First-principles data

tetragonal ErO4Sb in #119 was studied in PET-OMat-S (machine-learned potential), where its lowest q = 0 optical phonon frequency ν_opt (minus sign if imaginary) equals 130.1 cm^-1.